With PBEsol on HSE06 geometries, we obtain for Ga on Al's site next to a vacancy of Al in θ-Al2O3 (space group C2/m) (charge -2, spin 1/2, on the Al site with 4 O at a mean 1.77 Å and the Al site with 4 O at a mean 1.77 Å, about C1 symmetry, nucleus: Al with 6 O at 1.85 to 2.02 Å, 1.9 Å from the atom with the most spin) a ²⁷Al quadrupolar coupling constant of 3.20 MHz and a spin density integrated over the atom's Voronoi cell of -0.004 electrons.
Calculations on Y on Al's site next to a vacancy of Al in wurtzite AlN (space group P63mc) (charge -1, spin 1, about Cs symmetry, nucleus: Al with 4 N at 1.86 to 1.90 Å, 1.86 Å from the atom with the most spin, mean of 2 alike) with DD-PBE0 on HSE06 geometries (remark: the sign means little, as η is near 1) yield a ²⁷Al quadrupolar coupling constant of -3.23 MHz.
Calculations on the complex formed by an Y-for-Hf substitution and an Al-for-Hf substitution in m-hafnium oxide (charge -1, spin 1/2, about C1 symmetry, nucleus: Al with 6 O at 1.85 to 2.16 Å, part of the defect, 1.88 Å from the atom with the most spin) with HSE06 hybrid DFT (remark: this charge is never the stable one) yield a ²⁷Al quadrupolar coupling constant of -3.37 MHz, a η_EFG of 0.38, a spin density integrated over the atom's Voronoi cell of -0.005 electrons, a s-orbital spin population in the atom's PAW sphere of -0.002 electrons, a Np↑ − Np↓ in the atom's PAW sphere of -0.003 electrons and a d-orbital spin population in the atom's PAW sphere of -0.001 electrons.
With DD-PBE0 on HSE06 geometries, we obtain for the complex formed by a F-for-O substitution and an Al-for-Si substitution in zircon-type hafnium silicate (charge -1, spin 1/2, about Cs symmetry, nucleus: Al with 3 O at 1.70 Å and 1 F at 1.74 Å, part of the defect, 3.84 Å from the atom with the most spin) (remark: this charge is never the stable one) a ²⁷Al quadrupolar coupling constant of 15.2 MHz and a spin density integrated over the atom's Voronoi cell of 0.001 electrons.
Calculations on the complex formed by a Ca-for-Ga substitution and an Al-for-Ga substitution in β-gallium oxide (space group C2/m) (charge 0, spin 1/2, on the Ga site with 6 O at a mean 2.00 Å and the Ga site with 6 O at a mean 2.00 Å, about C1 symmetry, nucleus: Al with 6 O at 1.88 to 1.96 Å, part of the defect, 1.96 Å from the atom with the most spin) with HSE06 hybrid DFT yield a ²⁷Al quadrupolar coupling constant of 3.12 MHz, a η_EFG of 0.77, a spin density integrated over the atom's Voronoi cell of -0.007 electrons, a s-orbital spin population in the atom's PAW sphere of -0.002 electrons, a Np↑ − Np↓ in the atom's PAW sphere of -0.004 electrons and a d-orbital spin population in the atom's PAW sphere of -0.002 electrons.